Crystal	Symmetry	Theory	Net magnetic moment [μB per atom]
CoMo2B2	P4/mbm, tetragonal	r²SCAN	0.15
Rb2ScNpS4	P2/m	r2SCAN+rVV10	0.00
KF5	P-1, triclinic	r²SCAN	0.00
La2CoGa2	P-1	r²SCAN	0.16